First-principles data

* 3C-SiC (F-43m), O on C's site next to a vacancy of Si, 3C polytype, charge 0, spin 1, about C3v symmetry: DD-PBE0 on HSE06 geometries (remark: such values missed their lab check; not corrected for spin contamination) zero-field splitting D (spin-spin part only) 1908 MHz, size of the zero-field splitting E (spin-spin part only) 0.00 MHz
* rock-salt magnesium oxide, C atom occupying an O lattice site, 0 charge state, S = 1, nearly D3d: DD-PBE0 on HSE06 geometries (remark: such values missed their lab check; not corrected for spin contamination) zero-field splitting D (spin-spin part only) 21166 MHz, size of the zero-field splitting E (spin-spin part only) 0.00 MHz
* carbon (C) (Fd-3m), lattice vacancy paired with a substitutional N dopant, charge state -1, S = 1, approximately C_3v symmetry: PBEsol on HSE06 geometries (remark: such values missed their lab check; not corrected for spin contamination) zero-field splitting D (spin-spin part only) 3137 MHz, size of the zero-field splitting E (spin-spin part only) 0.00 MHz
* α-quartz silica (P3_221), H in an interstitial position paired with a Si-site vacancy, q = +1, S = 1, approximate C1 symmetry: PBEsol on HSE06 geometries (remark: such values missed their lab check; not corrected for spin contamination; values under 150 MHz may be the supercell's) zero-field splitting D (spin-spin part only) 53704 MHz, size of the zero-field splitting E (spin-spin part only) 46 MHz
* diamond cubic silicon, lattice vacancy paired with a substitutional Al dopant, -1 charge state, S = 1, nearly D3d: DD-PBE0 on HSE06 geometries (remark: such values missed their lab check; the ground state is unsure; not corrected for spin contamination) zero-field splitting D (spin-spin part only) 167 MHz, size of the zero-field splitting E (spin-spin part only) 0.00 MHz
* wurtzite AlN (P63mc), C on N's site, charge +1, spin 1, about C1 symmetry: DD-PBE0 on HSE06 geometries (remark: such values missed their lab check; not corrected for spin contamination; values under 150 MHz may be the supercell's) zero-field splitting D (spin-spin part only) 15471 MHz, size of the zero-field splitting E (spin-spin part only) 76 MHz
* wurtzite gallium nitride (P6_3mc), N interstitial paired with a B atom occupying a Ga lattice site, defect charge +1, total spin 1, approximate point group Cs: HSE (remark: such values missed their lab check; not corrected for spin contamination) zero-field splitting D (spin-spin part only) 16382 MHz, size of the zero-field splitting E (spin-spin part only) 265 MHz
* hafnon (hafnium silicate), N atom occupying an O lattice site, q = +3, S = 1, approximate C1 symmetry: r2SCAN on HSE06 geometries (remark: such values missed their lab check; this charge is never the stable one; a lower, rearranged state exists; not corrected for spin contamination) zero-field splitting D (spin-spin part only) 46243 MHz, size of the zero-field splitting E (spin-spin part only) 560 MHz
* boron nitride (BN) (F-43m), N interstitial, net charge +1, electron spin 1, approximately tetragonal D2d symmetry: DD-PBE0 on HSE06 geometries (remark: such values missed their lab check; not corrected for spin contamination) zero-field splitting D (spin-spin part only) 7758 MHz, size of the zero-field splitting E (spin-spin part only) 0.00 MHz